First-principles data

Q: What does transition-state theory on rev-vdW-DF2//r²SCAN+rVV10 give for the reaction AsHC(CH3)3* → AsH2* + CH2C(CH3)2(g) (β-hydride elimination; the group's β H atom goes to the As atom that bore the alkyl) at the two atoms of one dimer (Ge-AsHC(CH3)3 and Ge-H) on otherwise H-covered Si(001)-2×1, with its top layer of Ge (2.36 nm² cell) (remark: not checked against measurements; a lower path may exist; a structure isn't fully relaxed)?
A: The log10 of the rate constant of crossing the barrier in s⁻¹ (400 °C) is -0.6, the log10 of the rate constant of crossing the barrier in s⁻¹ (600 °C) is 2.7, the log10 of the rate constant of crossing the barrier in s⁻¹ (800 °C) is 4.9 and the log10 of the rate constant of crossing the barrier in s⁻¹ (1000 °C) is 6.4.

Q: What does transition-state theory on RPBE//r²SCAN+rVV10 give for the reaction CH3* + H* → CH4(g) (recombinative desorption) at two neighbouring rebonded atoms at a step's foot (Si-CH3 and Si-H) on otherwise adsorbate-free Si(001)-(2×1) slab containing rebonded SB steps (4.73 nm² cell) (remark: r2SCAN+rVV10 missed its lab check on barriers; a structure isn't fully relaxed; its electronic state is in doubt; the steps were kept buckled, though a level form with spins is lower in some methods)?
A: The log10 of the rate constant of crossing the barrier in s⁻¹ (400 °C) is -7.6, the log10 of the rate constant of crossing the barrier in s⁻¹ (600 °C) is -2.8, the log10 of the rate constant of crossing the barrier in s⁻¹ (800 °C) is 0.3 and the log10 of the rate constant of crossing the barrier in s⁻¹ (1000 °C) is 2.3.

Q: What does transition-state theory on rev-vdW-DF2//r²SCAN+rVV10 give for the etch step (*O)SiF3 + HF(g) + H2O(g) → *OH + H2O(g) + SiF4(g) (HF breaking the last Si-O back bond, with H2O as the proton's relay; once the site has reacted with 2 HF) on OH-terminated a-SiO$_{2}$, 4.1 OH/nm² (at a site where one Si atom starts bonded to F at 1.57, F at 1.57, F at 1.57, O at 1.59 Å, 1.45 nm² cell) (remark: r2SCAN+rVV10 missed its lab check on barriers; one patch of a glass that a learned potential made; one site of one small amorphous model; the products lie above the transition state; the surface is metastable, as it has a lower form)?
A: The log10 of the rate constant of crossing the barrier in s⁻¹ (from the adsorbed state, 25 °C) is 2.5, the log10 of the rate constant of crossing the barrier in s⁻¹ (from the adsorbed state, 250 °C) is 7.0 and the log10 of the rate constant of crossing the barrier in s⁻¹ (from the adsorbed state, 600 °C) is 9.4.